Calculated properties

cubic InP [No. 216], Cu_i at the P core of the perfect 60° dislocation, Burgers vector 1/2⟨110⟩, line along ⟨110⟩, glide plane (111), core structure: glide set, with a 5/7 ring and a single period, one defect per 16.7 Å of line / r²SCAN / distance from Cu to its nearest atom (at the core, charge +1): 2.20 Å / Löwdin charge of Cu (at the core, charge +1): 0.74 e / distance of its best site from the core's centre (charge +1): 0.9 Å / excess Voronoi volume of its best site in the clean core (charge +1): -2.6 %
cubic Si [No. 227], Cu substituting for Si at the Lomer dislocation, Burgers vector 1/2⟨110⟩, line along ⟨110⟩, glide plane (001), core structure: 5/7 ring, one defect per 15.4 Å of line / r²SCAN (remark: the crystal between the cell's cores is strongly sheared) / distance from Cu to its nearest atom (in the bulk, charge -1): 2.28 Å / Löwdin charge of Cu (in the bulk, charge -1): 0.78 e